Rb4PdPtC4 (C2/m) by DFT-LDA (remark: doubtful: it includes the strain energy of another functional's geometry) => energy of mixing from Rb2PdC2 and Rb2PtC2 in the P-3m1 structure 0.205 meV/atom